When the etch step (*Si)2SiCl2 + Cl(g) → (*Si)SiCl3 + *Si• (Cl• breaking the Si-Si back bond; once the site has reacted with 1 Cl2) on Si(111) with a full layer of Cl, one on each top Si atom (1.15 nm^2 surface supercell) is calculated with rev-vdW-DF2//r2SCAN+rVV10 (remark: not checked against measurements; an adsorbed atom starts beneath the surface; includes the strain of a crowded layer; without the halogen atom's spin-orbit coupling), the pre-reaction adsorption energy, negative for a bound state is -0.44 eV.
When the reaction O-SiMe2(NMe2)* + H → O-SiMe(NMe2)* + CH4 (ligand's removal by a hydrogen atom; following O-H* + SiMe2(NMe2)2 → O-SiMe2(NMe2)* + HNMe2; the grafted Si is bonded to one O of the surface) on hydroxylated α-cristobalite SiO2(101) with 4.9 single silanols per nm² (periodic surface cell, 1.63 nm²) is calculated with RPBE//r2SCAN+rVV10 (remark: not checked against measurements), the adsorption energy prior to reaction, negative for binding is 0.05 eV, the energy of the separated products relative to the separated reactants is -0.94 eV, the pre-desorption reaction energy, from separated reactants to adsorbed products is -0.82 eV and the desorption energy E_des (gaseous product) is -0.12 eV.